TiAlAs2 (#58)
functional: r2SCAN+rVV10
ρ_calc: 4.72 g cm⁻³
energy relative to competing phases: 85 meV atom⁻¹
cohesive energy (E_coh): 4.46 eV/atom
DOS at E_F: 0.31 per eV per atom

CaAl2TaS6 (P21)
functional: r2SCAN meta-GGA
maximum magnetic moment on an individual atom: 0.34 μB
J_s: 0.00 T
min(E_non-FM) − E_FM: -26 meV per magnetic atom

Li2CdGe (#216)
functional: r2SCAN+D4
heat of formation: -0.32 eV/atom

Sr5Ni2Pd11 (#187)
functional: r2SCAN meta-GGA
heat of formation: -0.51 eV/atom

RuNF2 (#14)
functional: r2SCAN+rVV10
heat of formation: -1.32 eV/atom

BiMnF6 (#2)
functional: r2SCAN+U+rVV10
heat of formation: -2.65 eV/atom

Nb2Mn3Al (#194)
functional: r2SCAN meta-GGA
G: 104 GPa
modulus of elasticity: 239 GPa

Ba2NiTe3O12 (#166)
functional: r2SCAN+U
bulk modulus B: 92 GPa